Calculated properties

rhombohedral In₇P₃AsSb₃ (space group R3m, no. 160) was studied in r2SCAN (remark: without LO-TO splitting), where its maximum zone-center phonon frequency (no LO-TO splitting) equals 313 1/cm. monoclinic SrZrP₂O₈ (space group C2/m, no. 12) (on the lattice of SrZrAs2O8) was studied in PBEsol (remark: without LO-TO splitting), where its maximum zone-center phonon frequency (no LO-TO splitting) equals 1150 1/cm. Within SevenNet-l3i5 (machine-learned potential), tetragonal CeTaSbO (space group P4/nmm, no. 129) is found to have a C44 of 55.78 GPa, a ν_H of 0.370, a v_L (polycrystal) of 3.649 km s⁻¹, a polycrystalline shear wave velocity of 1.657 km s⁻¹ and a Θ_D (elastic) of 204.5 K. cubic TiRuNiAl intermetallic (space group F4̄3m, no. 216) was studied in rMS-RPBEl (remark: doubtful: the average over energy may be far from the value at the Fermi level itself, and can even change the other way), where its mean density of states in a window of roughly ±0.2 eV centred on E_F equals 0.730 states/eV per atom. Within PBEsol, cubic LaZr₃N₄ (lanthanum zirconium nitride) (space group Pm3̄m, no. 221) is found to have a crystal density of 7.318 g/cm3, a nearest-neighbor distance averaged over all atoms of 2.369 Å, an a of 4.738 Å and an average distance from the La site to its 6 nearest neighbors of 2.369 Å. Within PBEsol+SOC, orthorhombic RuIrO₄ (ruthenium iridium oxide) (space group Cmmm, no. 65) is found to have a mean density of states in a window of roughly ±0.4 eV centred on E_F of 0.505 states/eV per atom. Within HSE06, cubic Ba₂TiNbO₆ (barium titanium niobium oxide) (space group Fm3̄m, no. 225) (remark: doubtful: it includes the strain energy of another functional's geometry) is found to have a formation energy of -3.07 eV/atom. Within HLE17, tetragonal Sc₂YAlN₄ (scandium yttrium aluminum nitride) (space group P4mm, no. 99) (on the lattice of Sc2InAlN4) is found to have a computed band gap of 0.41 eV.